Relaxed structures from a DFT study of Al on Zr's site next to Y on Zr's site in ZrO2 (P21/c)

They can include metastable forms, forms that only their symmetry keeps from distorting, and reference structures, such as a clean host or a free molecule. Many lattices were held, and may come from another functional. Learned potentials proposed many of the starting structures, and made any amorphous part.

A supercell with the defect (1 Al, 96 O, 1 Y and 46 Zr atoms, charge -2), relaxed in r2SCAN:
144
Lattice="-4.2917 -10.4497 -5.2508 4.2917 -10.4497 5.2508 -11.1685 5.2249 5.2802" pbc="T T T"
Zr -3.385 -10.28 -3.757
O -4.954 -9.11 -2.761
O -4.478 -6.571 -2.498
O -4.512 -11.761 -2.443
O -2.577 -4.409 -1.877
O -2.59 -14.763 -1.831
O -2.612 -9.566 -1.831
O -7.769 -9.523 -1.813
Zr -6.073 -10.668 -1.499
Zr -6.012 -5.405 -1.5
Zr -3.822 -13.285 -1.101
Zr -3.802 -8.068 -1.114
Zr -8.953 -8.037 -1.085
O -2.102 -17.382 -0.782
O -7.278 -12.155 -0.761
O -2.103 -12.165 -0.795
O -12.381 -6.95 -0.781
O -2.081 -6.966 -0.808
O -7.242 -6.91 -0.771
O -0.245 -19.845 -0.216
O -5.398 -14.394 -0.109
O -0.216 -14.425 -0.138
O -10.509 -9.177 -0.111
O -5.388 -9.166 -0.117
O -0.237 -9.182 -0.129
O -10.541 -3.966 -0.109
O -5.413 -3.955 -0.068
O -0.215 -3.986 -0.123
O -4.938 -11.72 0.148
O -10.051 -6.495 0.138
O -4.886 -6.487 0.134
O -3.049 -13.97 0.792
O -8.187 -8.724 0.821
O -3.047 -8.741 0.798
O -13.381 -3.527 0.808
O -8.209 -3.5 0.815
O -2.964 -3.508 0.843
Zr -1.346 -18.09 1.11
Zr -6.503 -12.852 1.127
Zr -1.335 -12.838 1.108
Zr -11.634 -7.631 1.118
Zr -6.47 -7.594 1.118
Zr -1.334 -7.606 1.105
Zr -11.655 -2.406 1.102
Zr -6.476 -2.39 1.11
Zr -1.29 -2.31 1.078
Zr -4.233 -15.46 1.533
Zr 0.911 -15.468 1.526
Zr -9.394 -10.23 1.538
Zr -4.265 -10.225 1.529
Zr 0.895 -10.218 1.519
Zr -9.399 -5.004 1.541
Zr 0.914 -4.992 1.515
Zr -4.218 -4.947 1.513
Zr -4.257 0.233 1.534
O -2.533 -16.599 1.847
O -2.593 -11.372 1.838
O -7.685 -11.337 1.846
O -2.529 -6.121 1.837
O -7.693 -0.889 1.84
O -12.774 -6.109 1.862
O -7.682 -6.115 1.855
O -2.561 -0.888 1.875
O -0.688 -14.352 2.455
O -5.812 -14.339 2.516
O -10.957 -9.117 2.523
O -5.83 -9.1 2.521
O -0.667 -9.08 2.503
O -10.968 -3.883 2.523
O -5.815 -3.868 2.539
O -0.626 -3.871 2.521
O -5.819 1.356 2.511
O -0.26 -11.695 2.67
O -5.347 -17.009 2.755
O -10.495 -11.809 2.772
O -5.362 -11.794 2.77
O -10.464 -6.572 2.773
O -5.351 -6.555 2.778
O -0.186 -6.558 2.752
O -10.492 -1.336 2.758
O -5.355 -1.331 2.771
O -8.627 -14.773 3.432
O -3.469 -14.774 3.432
O -3.491 -9.533 3.423
O 1.714 -9.529 3.397
O -8.626 -4.32 3.437
O -3.476 -4.317 3.444
O -8.634 0.922 3.425
O -8.632 -9.557 3.454
Zr -6.921 -15.903 3.742
Zr -1.785 -10.652 3.73
Zr -1.757 -5.436 3.731
Zr -12.065 -0.221 3.747
Zr -6.941 -0.2 3.741
Zr -12.063 -10.683 3.755
Zr -6.934 -10.687 3.767
Zr -12.063 -5.45 3.752
Zr -6.919 -5.442 3.756
Y 0.601 -13.153 4.127
Zr 0.502 -8.077 4.129
Zr -9.896 -13.357 4.173
Zr -4.676 -13.283 4.16
Zr -9.824 -8.056 4.176
Zr -4.697 -8.054 4.17
Zr -9.834 -2.824 4.166
Zr -4.69 -2.83 4.175
Zr -9.878 2.456 4.188
O -8.131 -12.197 4.455
O -2.978 -12.157 4.463
O 2.473 -11.954 4.485
O -8.116 -6.926 4.5
O -2.976 -6.922 4.467
O -8.121 -1.704 4.471
O -1.104 -9.141 5.118
O -6.255 -9.185 5.158
O -6.259 -3.962 5.161
O -10.939 -11.782 5.404
O -5.785 -11.729 5.39
O -0.678 -11.646 5.396
O -10.923 -6.506 5.383
O -5.788 -6.508 5.438
O -0.626 -6.477 5.378
O -10.92 -1.287 5.406
O -5.787 -1.269 5.398
O -10.663 3.745 5.645
O -3.9 -8.738 6.047
O 1.232 -8.732 6.046
O -9.068 -3.499 6.046
O -8.98 1.635 6.049
O -9.075 -8.707 6.093
O -3.933 -3.511 6.081
Zr -7.382 -7.572 6.442
Zr -2.195 -7.606 6.353
Zr -7.359 -2.396 6.384
Zr -5.113 -10.215 6.798
Zr -5.155 -5.016 6.834
O -8.532 -11.367 7.065
O -8.561 -6.077 7.15
O -3.42 -6.136 7.106
O -8.557 -0.923 7.127
O -6.675 -9.07 7.78
O -6.756 -3.9 7.784
O -6.303 -6.462 8.129
Al -7.899 -5.326 8.827
